First-principles data

1. SnPd₆Mg₅ in P2/m: SevenNet-0 (machine-learned potential) (remark: doubtful) incompressibility 98 GPa
2. V₂Ta₃Si in Cmmm: PET-OMat-S (machine-learned potential) incompressibility 184 GPa
3. Ti2V3Fe in R-3m: MACE-MPA-0 (machine-learned potential) (remark: doubtful: it relaxed to a cell whose proportions differ from the given one's by over 8%) incompressibility 151 GPa
4. Bi₂Sc₄O in I4/mmm: MACE-MPA-0 (machine-learned potential) incompressibility 70 GPa
5. In₆Te₄Se₃S in P1: PET-OMat-S (machine-learned potential) incompressibility 31 GPa
6. Pb₂Mo₆Nb₆SiGe in R3: DFT-PBEsol incompressibility 211 GPa
7. CuFe₂Ti₂Zr in I4mm: EAM (force field) incompressibility 139 GPa
8. NiRu₂Sc₃ in P4/mmm: MACE-MPA-0 (machine-learned potential) incompressibility 130 GPa
9. Al₄GaN₅ in I4̄: PET-OMat-S+D3(BJ) (machine-learned potential) incompressibility 195 GPa
10. AlIrZrMg in F4̄3m: PET-MAD-S 1.6 (machine-learned potential) incompressibility 133 GPa
11. YLuSb2O8 in C2: SevenNet-0 (machine-learned potential) incompressibility 144 GPa
12. Co₂Fe₇ in P3̄m1: PET-OMat-S (machine-learned potential) incompressibility 172 GPa
13. Zn₃MgSi₄N₈ in C2: PET-OMat-S+D3(BJ) (machine-learned potential) incompressibility 194 GPa
14. Mo₂WNb in F4̄3m: MACE-MPA-0 (machine-learned potential) incompressibility 312 GPa
15. Ga₃Pd₂Sr in P6/mmm: DFT-PBEsol incompressibility 95 GPa
16. AlInAuCuTe₄ in I4̄: DFT-r2SCAN incompressibility 52 GPa
17. Ir₅Sc₄Y in P4/mmm: SevenNet-l3i5 (machine-learned potential) incompressibility 155 GPa
18. RhNb₈ in I4/mmm: DFT-PBEsol incompressibility 198 GPa
19. FeSc₆Se₂ in P6̄2m: DFT-PBEsol incompressibility 84 GPa
20. NiMo₂Ti₃ in P4/mmm: EAM (force field) incompressibility 151 GPa
21. MnPbAgLiCl₆ in R3: DFT-r2SCAN incompressibility 29 GPa
22. Sr4CaCdP2Bi2 in P4/mmm: DFT-PBEsol incompressibility 37 GPa
23. HgAgLiSiSe₄ in Pc: PET-MAD-S 1.6 (machine-learned potential) incompressibility 41 GPa
24. MgCs₂Cl₄ in I4/mmm: DFT-HSE06 incompressibility 18 GPa